hydrogenated amorphous carbon with 36 atomic percent hydrogen (simulated as C96H54), reaction C=C + HCl → C(Cl)-CH of one molecule with one C=C bond, at one 1.36 Å bond picked as typical, with the attacked C bonded to 3 C, and the double bond's other C to 3 C at angles of 117° and 117° to the bond, in the product
functional: r²SCAN+rVV10
remark: the glass is a bond-switching model
net charge on the attacked C by Bader partitioning: 0.12 e
Bader charge, other C of the double bond: 0.04 e
atoms-in-molecules (AIM) net charge of the molecule's chlorine: -0.27 e
net atomic charge of the transferred H from Bader analysis: 0.02 e

4-atom Zn nanocluster on the (101) face of α-cristobalite SiO2 carrying 2.4 Me3SiO groups/nm² and 2.4 OH groups/nm², lowest form found, unreacted with the surface
functional: rev-vdW-DF2
remark: the same calculation in r2SCAN+rVV10 missed its lab check
formation energy per atom with respect to bulk metal: 0.86 eV
per-atom atomization energy of the supported cluster, to free atoms and the bare surface: 0.24 eV
reaction energy for dissociation into adsorbed fragments of 2 and 2 atoms: 0.44 eV

a 2-atom Pd cluster on bare cubic TaN(100), distorted, lowest form found, unreacted with the surface
functional: r²SCAN+rVV10
remark: this method missed its lab check; the slab's magnetism may be an artefact; a soft, vacancy-free slab, unlike the real crystal
cluster binding energy per atom vs. separated adatoms on the surface (positive = bound): 0.18 eV
detachment energy of one atom to an isolated adatom: 0.36 eV
per-atom atomization energy of the supported cluster, to free atoms and the bare surface: 3.52 eV

Rh(CO) adsorbed on Si-terminated MnP-structured RhSi(011) (b < a < c) precovered with 15.2 Si nm⁻², 1.58 nm² cell
functional: rev-vdW-DF2
remark: this method missed its lab check on clean surfaces
E_f (vs. Rh(s), CH4(g), H2O(g), H2(g)): 0.34 eV
adsorption energy difference from the bare surface (positive if weaker): -0.99 eV

amorphous In-Ga-Zn-O (In:Ga:Zn = 4:2:3), O atom (bonded to 2 In and 1 Ga; 3.21 Å from the defect) at an O vacancy holding one H (charge -1; as H on metal; the missing O was bonded to 2 In and 1 Ga; nearest metals In at 1.8 Å, In at 1.8 Å, Ga at 2.1 Å, In at 3.1 Å and Ga at 3.2 Å)
functional: LAK on r²SCAN geometries
remark: such values missed their lab check; a learned potential made the glass; it may ionize in a larger cell; metals trap two of the electrons, and in HSE06 such forms are almost never as stable as charge +1
¹⁷O quadrupolar coupling constant C_Q: 1.82 MHz

4H-SiC (P63mc, No. 186), pair made of a Ge substitutional on Si and a Mg substitutional on Si (Ge_Si–Mg_Si), on the hexagonal site of Si and the quasi-cubic site of Si, net spin 3 μB at charge +1 and 2 μB at charge 0
functional: HISS
remark: the pair isn't bound at some charges; such barriers missed their lab check, and real ones can be far lower
classical barrier for hole capture at charge state 0 (configuration-coordinate diagram): 0.02 eV
ΔE_b for h⁺ capture (Marcus), initial charge state 0: 0.01 eV

the aqueous conversion of [Zr(C6H4NO2)(OH)3(H2O)] (distorted octahedral, singlet, ligand bound by 1 carboxyl O and 1 ring N) to [Zr(C6H4NO2)(OH)3(H2O)2] (octahedral, singlet, ligand bound by 1 carboxyl O), balanced by liquid water; ligand, in any protonation state: picolinate
functional: PBE0-D3(BJ)/SMD//B3LYP-D4 with no outer waters
remark: not checked against measurements
standard Gibbs free energy change at 25 °C: 27.8 kJ/mol

CuAu-ordered Ga0.5Al0.5As, Ir substitutional on Ga (Ir_Ga), an ordered alloy
functional: DD-RSH-CAM
nearest-neighbour distance d_NN of Ir (neighbour: As), charge -1: 2.42 Å
off-center distance of the Ir dopant, charge state -1: 0.01 Å
nearest-neighbour distance d_NN of Ir (neighbour: As), charge -2: 2.40 Å
off-center distance of the Ir dopant, charge state -2: 0.16 Å

a single Al adatom on monolayer 1T-HfSe2
functional: transition-state theory on HSE06//r²SCAN+rVV10 with r²SCAN+rVV10's prefactor
remark: the same calculation in r2SCAN+rVV10 missed its lab check on barriers; the program warned about an electronic state; may depend on the cell and k-mesh; only a scale, as the barrier is under 3 kT
adatom hop rate per path along the easy diffusion direction at 400 °C: 1.9e+11 s⁻¹

one Cl atom on free-standing graphene with a divacancy whose 4 rim atoms are replaced by O
functional: HSE06-D3(BJ) on r²SCAN+rVV10 geometries
remark: barely checked against measurements
BE at the most stable site (vs. gas-phase atom, positive if bound): 1.55 eV
adsorption energy referenced to ½ Cl2, at the deepest site: -0.23 eV
energy of the most stable site referenced to the pristine-sheet adatom: -0.87 eV

trigonal Al3Ni2 (P-3m1, No. 164), Ag substitutional on Ni (Ag_Ni)
functional: RPBE on r²SCAN geometries
remark: not checked against measurements
defect formation energy of dissolved Ag, chemical potentials fixed by bulk Ag and bulk Ni: 1.68 eV

Ru(0001), with a quarter layer of O in hcp hollows (2×2), C atom (in C2H6In; bonded to 3 H and In; one of 2 alike) of the adsorbed product of the step InMe3 → InMe2* + Me*, coverage 0.99 per nm²
functional: PBEsol ΔSCF on r²SCAN+rVV10 geometries
remark: not checked against measurements; the product may have lower forms
work-function-corrected C 1s BE shift (adsorbate-free surface Φ added) relative to C coordinated to 3 H and one In in trimethylindium (TMI) vapor: 0.20 eV

orthorhombic IrSi (Pnma, No. 62), Al at an interstitial site (Al_i)
functional: r2SCAN meta-GGA
Bader charge on Al: 2.36 e
Al site moment, m(Al): 0 μB
relaxation volume: 16.0 Å³
minimum Al-Si distance: 2.32 Å
minimum Al-Ir distance: 2.45 Å

polar orthorhombic HfO2 (space group 29) with cation-site Ca at 6.25% and compensating O vacancies on 3.12% of the O sublattice, (001) film at +2% biaxial strain, one quasi-random Hf30Ca2O62 cell, uniform polarization reversal with the polar and spacer layers swapping roles
functional: r²SCAN+rVV10
volume per cation at the transition state: 34.49 Å³
calculated E_gap (at the transition state): 4.0 eV

amorphous In-Zn oxide (In:Zn = 2:1), O atom (bonded to 3 In at 2.06 to 2.13 Å), defect-free, quenched sample 3
functional: HSE06 on r²SCAN geometries
remark: such values missed their lab check; a learned potential made the glass
¹⁷O quadrupolar coupling constant C_Q: 5.87 MHz

bare Ta(110), C atom (in CH3; bonded to 3 H, and to 3 Ta of the surface; one of 2 alike) of reacted GaMe3 (split into CH3Ga (on Ta) and 2 × CH3 (on Ta)), coverage 0.81 per nm²
functional: PBEsol ΔSCF on r²SCAN+rVV10 geometries
remark: its lab check passed, but had no case like this; other products may be lower
BE(C 1s) relative to the Fermi edge with single-line experimental calibration: 284.37 eV

the reaction Si3H8* → SiH3SiH2SiH2* + H* on Si-terminated Mo3Si(110) precovered with 14.8 F per nm², 1.35 nm² cell
functional: rev-vdW-DF2
remark: not checked against measurements; the surface itself rearranges; the layer rearranges into a lower form than its reference; it may split as it lands; the layer has a lower arrangement that the search missed; may include a further rebuilding of the surface
Δ_rE for separately adsorbed species: -0.39 eV

AlN, pair made of a C substitutional on N and a C substitutional on N (C_N–C_N), charge +3, spin 1/2, about Cs symmetry, nucleus: Al with 3 N at 1.85 Å and 1 C at 2.24 Å, 3.15 Å from the atom with the most spin, mean of 2 alike
functional: r²SCAN on HSE06 geometries
²⁷Al quadrupolar coupling constant: 19.1 MHz
spin density integrated over the atom's Voronoi cell: 0.020 electrons

reaction Al(acac)I2* → Al(acac)I* + I* on Al/Cu-terminated η2-CuAl(001) (axes b < c < a), acac: acetylacetonate
functional: rev-vdW-DF2
remark: this method puts whole depositions too far uphill
Δ_rE for separately adsorbed species: -0.65 eV

monoclinic HfO2 (P21/c, No. 14), pair made of a N substitutional on O and the O vacancy (N_O–V_O), on the O site with 4 Hf neighbours at a mean 2.20 Å and the O site with 4 Hf neighbours at a mean 2.20 Å, net spin 1 μB at charge 0 and 0 μB at charge -1, in a metastable form at charge 0
functional: DD-r²SCAN
remark: such barriers missed their lab check, and real ones can be far lower
classical electron-capture energy barrier from the crossing of the configuration-coordinate curves, initial charge 0: 0.35 eV
E_b (Marcus), electron capture, q = 0: 0.31 eV

bilayer of GaSe-type GaInS2 (S-Ga-In-S from the bottom) on GaSe-type GaInS2 (S-In-Ga-S from the bottom) in AbbA AbbA stacking, sites lettered from the bottom, anions in capitals
functional: r²SCAN+rVV10
remark: not checked against measurements
ΔE_stack w.r.t. AbbA BccB: 76.30 meV per unit cell
vertical distance between the nearest atomic planes of adjacent layers: 3.836 Å

V_O + N near the interface of o-HfO2(100) on amorphous SiO2, 0.3 Å into the orthorhombic HfO2 from interface 1
functional: r2SCAN meta-GGA
remark: one site in one model; a metastable level in HSE06; the defect moves or rebonds away from this site; includes a wider rearrangement of the stack; the same calculation in HSE06 missed its lab check
trap level E_t(+5/+4) referenced to E_V of orthorhombic HfO2: 1.54 eV
trap level E_t(+4/+3) referenced to E_V of orthorhombic HfO2: 1.21 eV
trap level E_t(+3/+2) referenced to E_V of orthorhombic HfO2: 1.45 eV

amorphous Ni36Al54O10, melt-quenched
functional: DFT (PBEsol)
remark: its elements have begun to separate, so it may depend on the cell's size; a learned potential made the glass
mass density (ρ_m): 4.79 g/cc

gas-phase dissociative ionization e⁻ + BMe2(CH2tBu) → BMe(CH2tBu)⁺ + CH3 + 2 e⁻
functional: CCSD(T)//ωB97X-D3(BJ)
remark: not checked against measurements
0 K thermochemical threshold energy: 10.10 eV